First-principles data

Crystal & Symmetry & Case & Theory & Remark & Result & experiment \\
\hline
Zr5Ni4Al & P4/m & - & r2SCAN & - & volume 17.0 Å³ per atom & - \\
Sr2CrMoO6 & Fm-3m & - & r2SCAN & - & mass per unit volume 5.83 g cm⁻³; atomization energy per atom 5.75 eV per atom; electronic DOS g(EF) 0.21 per eV per atom & - \\
Cs2LaInCl6 & Fm-3m & - & r2SCAN & - & mass per unit volume 3.12 g cm⁻³; formation energy ΔEcp relative to the most competing phases 70 meV atom⁻¹; atomization energy per atom 3.74 eV per atom & - \\
MgS (magnesium sulfide) & P6₃mc & - & r2SCAN & - & mass per unit volume 2.06 g cm⁻³; formation energy ΔEcp relative to the most competing phases 27 meV atom⁻¹; atomization energy per atom 3.98 eV per atom & MgS (Fm-3m): density 2.66 g/cm³ (calculated from X-ray cell), cohesive energy 739 kJ/mol (heats of formation) \\
RhIrO₄ & P-42₁m & - & r2SCAN & - & mass per unit volume 9.47 g cm⁻³; formation energy ΔEcp relative to the most competing phases -3 meV atom⁻¹; atomization energy per atom 4.96 eV per atom; electronic DOS g(EF) 0.41 per eV per atom & - \\
CsCuBr₂ & Cmcm & - & HSE06 under pressure (with r2SCAN+rVV10's cells and pressures) & - & dE_g/d ln V of the lowest direct gap (HSE06) -2.66 eV & - \\
Eu₆In₂HCl & Fm-3m & - & r2SCAN & - & volume 29.5 Å³ per atom & - \\
Hf₇Ge₂O₁₈ & P321 & - & HSE06 & - & net magnetization 0.00 μ_B/atom & - \\
Cu₂CoCrO₄ & P-3m1 & - & r2SCAN+U & - & maximum magnetic moment on an individual atom 2.40 μB; magnetic polarization J 0.00 T; energy advantage of parallel spin alignment over the best alternative arrangement -33 meV per magnetic atom & - \\
V₃Te₄ & C2/m & - & PBE & - & calculated Eg 0.00 eV & - \\
NaBaRh & Cmcm & - & r2SCAN+rVV10 & the magnetic order is undecided & maximum magnetic moment on an individual atom 0.25 μB; magnetic polarization J 0.00 T; magnitude of the spin polarization at the Fermi level 0.0 %; energy advantage of parallel spin alignment over the best alternative arrangement -1 meV per magnetic atom & - \\
Sr₂Sn(Se₄)(OH)₆·6H₂O & P-1 & - & r2SCAN+rVV10 & - & volume 11.1 Å³ per atom & - \\
SO3I2Cl & P-1 & - & HSE06+D3 & - & volume 23.3 Å³ per atom & - \\
AgAu₃Sn & P2₁/m & NSP calculation & r2SCAN & - & mass per unit volume 14.58 g cm⁻³; atomization energy per atom 3.32 eV per atom; electronic DOS g(EF) 0.29 per eV per atom & - \\
ZnMoN2 & P63mc & - & r2SCAN & - & net magnetization 0.00 μ_B/atom & - \\
CrSbO₄ (chromium antimonate) & Cmmm & - & r2SCAN & - & mass per unit volume 6.11 g cm⁻³; formation energy ΔEcp relative to the most competing phases 10 meV atom⁻¹; atomization energy per atom 4.84 eV per atom & - \\